Calculated properties

formula	space group	system	method	remark	result
bare anatase TiO2(101)	-	ordered monolayer of the phosphonic acid C11H23O3P (R-PO(OH)2 → RPO3H* + H*, R = undec-10-enyl, H* on a surface anion), 2.58 molecules per nm², 1 per cell	rev-vdW-DF2	not checked against measurements	average reaction energy per adsorbate (uncoated surface and gas as reference, negative = favourable) -3.00 eV; grafting energy per unit area from the vapour onto the ungrafted surface (negative = favourable) -7.8 eV/nm²
cubic Sc$_{2}$O$_{3}$	-	cerium substituting for scandium (Ce$_{Sc}$), 8a site, CN = 6 (O), d$_{avg}$ = 2.12 Å	HSE	less sure for a partly filled d or f shell; the host's gap may be too narrow; not checked against measurements	donor level (0/+1) above E$_{v}$ 3.34 eV; donor level (0/+1) below E$_{c}$ 2.38 eV
cubic Mo	Im$\bar{3}$m	interstitial C paired with Mg substituting for Mo, periodic simulation cell of 108 sites	RPBE on rescaled r2SCAN geometries	not checked against measurements; the interaction reaches far, so further shells and periodic images may matter	E$_{b}$ of the most stable configuration found (E$_{b}$ > 0 for attraction) 0.219 eV
W(110) with adsorbed CH$_{3}$C(CH$_{2}$)O	-	-	RPBE//rev-vdW-DF2	the same calculation in rev-vdW-DF2 missed its lab check	ΔE$_{form}$ with CH$_{4}$, H$_{2}$O and H$_{2}$ gases as the energy reference 2.42 eV
Br added to a Ga dangling bond backed by two As and one O, near the interface between Al$_{2}$O$_{3}$ and the cation-terminated (001) face of In$_{0.5}$Ga$_{0.5}$As	-	0.4 Å inside In$_{0.5}$Ga$_{0.5}$As from interface 1, the cation-terminated top In$_{0.5}$Ga$_{0.5}$As (001) surface capped by Al$_{2}$O$_{3}$	HISS	one site in one model; shallow levels aren't counted; a lower structure may be missing	stable charge state q for E$_{F}$ anywhere in the In$_{0.5}$Ga$_{0.5}$As band gap 0.00 e
interstitial H in amorphous In-Sn-Zn-O with an In:Sn:Zn atomic ratio of 3:1:2	-	145-atom cell, configuration 3, Fermi energy at the conduction band edge, ½H$_{2}$ reference	r²SCAN	a learned potential made the glass; the activation energy is too high, to judge by measurements on In-Ga-Zn oxides	combined formation (lowest) and long-range migration energy, E$_{f}$ + E$_{b}$, in the +1 charge state -0.28 eV
a-Al$_{2}$O$_{3}$-coated a-InGa$_{3}$Zn$_{2}$O$_{8}$	-	added O atom (bonded to 1 Ga at 1.89 Å, 1 Zn at 2.02 Å and 2 In at 2.20 to 2.36 Å; 6.4 Å into the amorphous InGa3Zn2O8 from the interface) at interstitial O (charge 0; 6.4 Å into the amorphous InGa3Zn2O8 from the interface) in a stack	HSE06 ΔSCF	atoms' shifts narrowly missed their lab check; one small model of the interface; includes a wider rearrangement of the stack; atoms move off their sites	O 1s core-level shift with respect to the mean binding energy in the interior of a-InGa$_{3}$Zn$_{2}$O$_{8}$ without the defect -0.09 eV
α-PbO$_{2}$-type TiO$_{2}$ co-doped with 1 B on Ti sites and 1 F on O sites in 16 formula units	-	most stable of the configurations tested, unstressed	HSE06 on r2SCAN+rVV10 geometries	the same calculation in r2SCAN+rVV10 missed its lab check; the rutile cell can't hold a distortion that may lower it; these methods wrongly put other TiO2 phases below rutile; the α-PbO2-type cell's phonons weren't tested	ΔE vs. rutile 17.1 meV per formula unit
hexagonal NbB$_{2}$	P6/mmm	bound H–vacancy pair, with the vacancy on the Nb site,, nearest neighbors of H: 1 B	r²SCAN	the real crystal is probably full of vacancies, unlike this ideal one	energy quantum of the softest of the three localised hydrogen vibrations with the host held fixed 96 meV; second-lowest of the three local vibrational mode energies of H (host atoms fixed) 118 meV; ħω_max of the three H modes (fixed host) 182 meV
c-Si	-	selenium-tellurium pair (Se$_{Si}$–Te$_{Si}$), lowest-energy configuration for each charge state	DD-r2SCAN	-	relaxation volume in charge state 0 15.8 Å³; strain derivative of the formation energy in charge state 0 under tensile biaxial strain in the (001) plane -123 meV/%; lowest slope of formation energy vs. tensile strain among defect orientations, uniaxial stress along [110], charge 0 -67 meV/%; maximum ∂E$_{form}$/∂ε over orientations, uniaxial tension along [110] with lateral relaxation, charge state 0 -48 meV/%
wurtzite AlN	-	scandium-zirconium pair (Sc$_{Al}$–Zr$_{Al}$), charge 0, spin 1/2, about C1 symmetry, nucleus: Sc with 4 N at 2.05 to 2.10 Å, part of the defect, 3.02 Å from the atom with the most spin	HSE	not checked against measurements; the sign means little, as η is near 1	C$_{Q}$(⁴⁵Sc) 15.3 MHz; electric field gradient asymmetry parameter 0.91
hexagonal NbSi$_{2}$	P6$_{2}$22	tantalum substituting for silicon (Ta$_{Si}$), Δμ$_{i}$ ≤ 0 and vacancy E$_{f}$ ≥ 0 as the only bounds on the rich limits, no limits from other compounds	optB86b-vdW on r2SCAN geometries	not checked against measurements	Ta impurity formation energy in the Nb-rich limit, referenced to bulk Ta 1.16 eV; Ta impurity formation energy in the Si-rich limit, referenced to bulk Ta 1.96 eV